Simulation summary

Formula  Case  Method  Remark  Result
amorphous Ga$_2$O$_3$ (a-Ga$_2$O$_3$)  O atom (bonded to 3 Ga; 3.60 Å from the defect) at interstitial H (charge -1; as H on metal; nearest metals Ga at 1.6 Å, Ga at 2.0 Å, Ga at 2.7 Å, Ga at 2.9 Å and Ga at 2.9 Å)  DFT-r2SCAN  such values missed their lab check; a learned potential made the glass; usually not the lowest form at this charge  ¹⁷O QCC (C_Q) 5.18 MHz; electric-field-gradient (EFG) asymmetry η 0.55
amorphous In-Ga-Zn oxide (In:Ga:Zn = 1:2:1)  Ga atom (bonded to 4 O at 1.82 to 1.88 Å) (the higher in coupling of 2 such), defect-free, quenched sample 7  DFT-r2SCAN  such values missed their lab check; a learned potential made the glass  ⁷¹Ga C_Q 18.3 MHz; electric-field-gradient (EFG) asymmetry η 0.14
F-transfer step from adsorbed BHF$_2$ to the Rh(100) surface, BHF$_2$* → BHF* + F*  -  optB88-vdW//rev-vdW-DF2  not checked against measurements  ΔE of reaction with adsorbates at infinite separation 0.52 eV
TS3 (aqueous Hf–O cleavage by HF$_2$⁻, Hf(OH)$_3$-OHf(OH)$_3$ cluster model of HfO$_2$)  6 further explicit waters, etchant at 1 mol/L, a path on which the metal first binds the new group; at this point: Hf-O breaks  ωB97M-V/SMD//B3LYP-D4  -  Hf-O Wiberg bond order (bond to the leaving group) 0.09; net atomic charge of the hafnium centre from intrinsic atomic orbitals 1.79 e; IAO atomic charge on the departing O atom -0.84 e